Simulation summary

rVV10 run on hexagonal B2NP (space group P-6m2, hexagonal) (remark: doubtful) finished: shear modulus (Hill average) = 38.12 GPa, Young's modulus (Hill average) = 99.76 GPa, elastic constant C11 = 407.3 GPa, elastic constant C12 = 226.3 GPa, elastic constant C13 = -0.02 GPa, elastic constant C33 = 32.13 GPa
GLLB-SC run on monoclinic silicon(IV) oxide (space group C2/c, monoclinic) finished: calculated band gap = 10.0 eV; vs measured: SiO2 (phase not stated): band gap 9.0 eV (300 K)
PBEsol run on GaB3SbP3 (space group R3m) finished: lattice constant a = 7.000 Å, lattice constant c = 8.493 Å, density = 4.379 g/cm³, mean distance to the nearest neighbour = 2.085 Å
HSEsol run on EuSrAsI (space group R3m), +2.25% shear strain between [1-100] and [0001] finished: calculated band gap = 1.0 eV